Within PBE, tetragonal magnesium dichloride in No. 136 is found to have a static k value of 8.8.
orthorhombic hafnium tantalum titanium silicide HfTa5Ti4Si6 in No. 38 was studied in PBEsol, where its calculated band-gap energy equals 0.00 eV.
Within RPBE, tetragonal intermetallic MnCoPt3Pd3 in No. 115 is found to have a net magnetization of 0.97 μ_B/atom.
Within PET-OMat-S (machine-learned potential), orthorhombic titanium nickel silicide Ti3NiSi8 in No. 65 is found to have an enthalpy of formation of -0.26 eV atom⁻¹.